- Ag₂Si₂O₅ (Pbcn, orthorhombic): r2SCAN+SOC spin splitting of the valence band 0.00 meV, linear-in-k valence-band spin-splitting parameter 0.00 eV Å, spin-splitting energy ΔE (CB) 0.00 meV, linear spin-splitting coefficient of the conduction band 0.00 eV Å
- KSbO₃ (Fd3̄m, cubic): r2SCAN+SOC spin splitting of the valence band 0.00 meV, linear-in-k valence-band spin-splitting parameter 0.00 eV Å, spin-splitting energy ΔE (CB) 0.00 meV, linear spin-splitting coefficient of the conduction band 0.00 eV Å
- UNa₂O₂Se₂ (C2/m, monoclinic): r2SCAN+SOC spin splitting of the valence band 0.00 meV, linear-in-k valence-band spin-splitting parameter 0.00 eV Å, spin-splitting energy ΔE (CB) 0.00 meV, linear spin-splitting coefficient of the conduction band 0.00 eV Å
- SnGa₂Te₄ (Cccm, orthorhombic): r2SCAN+SOC spin splitting of the valence band 0.00 meV, linear-in-k valence-band spin-splitting parameter 0.00 eV Å, spin-splitting energy ΔE (CB) 0.00 meV, linear spin-splitting coefficient of the conduction band 0.00 eV Å
- GaLaSe₂ (C2, monoclinic): r2SCAN+SOC spin splitting of the valence band 19 meV, spin-splitting energy ΔE (CB) 0.00 meV
- LiMg3(PO4)(P2O7) (Pnma): r2SCAN+SOC spin splitting of the valence band 0.00 meV, linear-in-k valence-band spin-splitting parameter 0.00 eV Å, spin-splitting energy ΔE (CB) 0.00 meV, linear spin-splitting coefficient of the conduction band 0.00 eV Å
- AgBSe₂ (Pna2₁, orthorhombic): r2SCAN+SOC spin splitting of the valence band 10 meV, linear-in-k valence-band spin-splitting parameter 0.21 eV Å, spin-splitting energy ΔE (CB) 0.00 meV
- CuLa₂CsSe₃S (Cmcm, orthorhombic): r2SCAN+SOC spin splitting of the valence band 0.00 meV, linear-in-k valence-band spin-splitting parameter 0.00 eV Å, spin-splitting energy ΔE (CB) 0.00 meV, linear spin-splitting coefficient of the conduction band 0.00 eV Å
- AuCs₃I₂ (Immm, orthorhombic): r2SCAN+SOC spin splitting of the valence band 0.00 meV, linear-in-k valence-band spin-splitting parameter 0.00 eV Å, spin-splitting energy ΔE (CB) 0.00 meV, linear spin-splitting coefficient of the conduction band 0.00 eV Å
- C3H12N12O3 (P-1): r2SCAN+SOC spin splitting of the valence band 0.00 meV, linear-in-k valence-band spin-splitting parameter 0.00 eV Å, spin-splitting energy ΔE (CB) 0.00 meV, linear spin-splitting coefficient of the conduction band 0.00 eV Å
- Cs₂Te₂ (Pbam, orthorhombic): r2SCAN+SOC spin splitting of the valence band 0.00 meV, linear-in-k valence-band spin-splitting parameter 0.00 eV Å, spin-splitting energy ΔE (CB) 0.00 meV, linear spin-splitting coefficient of the conduction band 0.00 eV Å
- C₁₄H₁₀FNOS (P1̄, triclinic): r2SCAN+SOC spin splitting of the valence band 0.00 meV, linear-in-k valence-band spin-splitting parameter 0.00 eV Å, spin-splitting energy ΔE (CB) 0.00 meV, linear spin-splitting coefficient of the conduction band 0.00 eV Å
- C₁₈H₆Ag₂N₁₄ (P2₁/c, monoclinic): r2SCAN+SOC spin splitting of the valence band 0.00 meV, linear-in-k valence-band spin-splitting parameter 0.00 eV Å, spin-splitting energy ΔE (CB) 0.00 meV, linear spin-splitting coefficient of the conduction band 0.00 eV Å
- MgBa₂S₃ (Pnma, orthorhombic): r2SCAN+SOC spin splitting of the valence band 0.00 meV, linear-in-k valence-band spin-splitting parameter 0.00 eV Å, spin-splitting energy ΔE (CB) 0.00 meV, linear spin-splitting coefficient of the conduction band 0.00 eV Å
- Y4TeSe5 (C2/m): r2SCAN+SOC spin splitting of the valence band 0.00 meV, linear-in-k valence-band spin-splitting parameter 0.00 eV Å, spin-splitting energy ΔE (CB) 0.00 meV, linear spin-splitting coefficient of the conduction band 0.00 eV Å
- Rb2Li2TiSe4 (P42/mcm): r2SCAN+SOC spin splitting of the valence band 0.00 meV, linear-in-k valence-band spin-splitting parameter 0.00 eV Å, spin-splitting energy ΔE (CB) 0.00 meV, linear spin-splitting coefficient of the conduction band 0.00 eV Å
- C17H11N3 (P-1): r2SCAN+SOC spin splitting of the valence band 0.00 meV, linear-in-k valence-band spin-splitting parameter 0.00 eV Å, spin-splitting energy ΔE (CB) 0.00 meV, linear spin-splitting coefficient of the conduction band 0.00 eV Å
- C₁₈H₁₈Br₂O₁₀ (P1̄, triclinic): r2SCAN+SOC spin splitting of the valence band 0.00 meV, linear-in-k valence-band spin-splitting parameter 0.00 eV Å, spin-splitting energy ΔE (CB) 0.00 meV, linear spin-splitting coefficient of the conduction band 0.00 eV Å
- VMg₂AcN₄ (Pmn2₁, orthorhombic): r2SCAN+SOC spin splitting of the valence band 0.00 meV, spin-splitting energy ΔE (CB) 11 meV
- AgK₄Rb₃F₈ (C2/m, monoclinic): r2SCAN+SOC spin splitting of the valence band 0.00 meV, linear-in-k valence-band spin-splitting parameter 0.00 eV Å, spin-splitting energy ΔE (CB) 0.00 meV, linear spin-splitting coefficient of the conduction band 0.00 eV Å
- Li₆H₅F (C2/m, monoclinic): r2SCAN+SOC spin splitting of the valence band 0.00 meV, linear-in-k valence-band spin-splitting parameter 0.00 eV Å, spin-splitting energy ΔE (CB) 0.00 meV, linear spin-splitting coefficient of the conduction band 0.00 eV Å
- ScAgSe₂ (P3̄m1, trigonal): r2SCAN+SOC spin splitting of the valence band 0.00 meV, linear-in-k valence-band spin-splitting parameter 0.00 eV Å, spin-splitting energy ΔE (CB) 0.00 meV, linear spin-splitting coefficient of the conduction band 0.00 eV Å
- ordered K₀.₂₅Na₀.₇₅Br (Cmmm, orthorhombic): r2SCAN+SOC spin splitting of the valence band 0.00 meV, linear-in-k valence-band spin-splitting parameter 0.00 eV Å, spin-splitting energy ΔE (CB) 0.00 meV, linear spin-splitting coefficient of the conduction band 0.00 eV Å
- C6H7N3O2 (P21/c): r2SCAN+SOC spin splitting of the valence band 0.00 meV, linear-in-k valence-band spin-splitting parameter 0.00 eV Å, spin-splitting energy ΔE (CB) 0.00 meV, linear spin-splitting coefficient of the conduction band 0.00 eV Å
- LaB2O4Br (P-1): r2SCAN+SOC spin splitting of the valence band 0.00 meV, linear-in-k valence-band spin-splitting parameter 0.00 eV Å, spin-splitting energy ΔE (CB) 0.00 meV, linear spin-splitting coefficient of the conduction band 0.00 eV Å
- C₆H₁₈N₄O₆ (P2₁/c, monoclinic): r2SCAN+SOC spin splitting of the valence band 0.00 meV, linear-in-k valence-band spin-splitting parameter 0.00 eV Å, spin-splitting energy ΔE (CB) 0.00 meV, linear spin-splitting coefficient of the conduction band 0.00 eV Å
- HgBeS2 (P-4m2): r2SCAN+SOC spin splitting of the valence band 0.00 meV, linear-in-k valence-band spin-splitting parameter 0.12 eV Å, spin-splitting energy ΔE (CB) 0.00 meV, linear spin-splitting coefficient of the conduction band 0.08 eV Å
- C₁₈H₁₈N₈Pd (P1̄, triclinic): r2SCAN+SOC spin splitting of the valence band 0.00 meV, linear-in-k valence-band spin-splitting parameter 0.00 eV Å, spin-splitting energy ΔE (CB) 0.00 meV, linear spin-splitting coefficient of the conduction band 0.00 eV Å
- AlPSe (C2/m): r2SCAN+SOC spin splitting of the valence band 0.00 meV, linear-in-k valence-band spin-splitting parameter 0.00 eV Å, spin-splitting energy ΔE (CB) 0.00 meV, linear spin-splitting coefficient of the conduction band 0.00 eV Å
- WMg₂O₅ (Cmcm, orthorhombic): r2SCAN+SOC spin splitting of the valence band 0.00 meV, linear-in-k valence-band spin-splitting parameter 0.00 eV Å, spin-splitting energy ΔE (CB) 0.00 meV, linear spin-splitting coefficient of the conduction band 0.00 eV Å
- RhCsS₂ (R3̄m, rhombohedral): r2SCAN+SOC spin splitting of the valence band 0.00 meV, linear-in-k valence-band spin-splitting parameter 0.00 eV Å, spin-splitting energy ΔE (CB) 0.00 meV, linear spin-splitting coefficient of the conduction band 0.00 eV Å
- C₁₀H₅ClO₃ (P1̄, triclinic): r2SCAN+SOC spin splitting of the valence band 0.00 meV, linear-in-k valence-band spin-splitting parameter 0.00 eV Å, spin-splitting energy ΔE (CB) 0.00 meV, linear spin-splitting coefficient of the conduction band 0.00 eV Å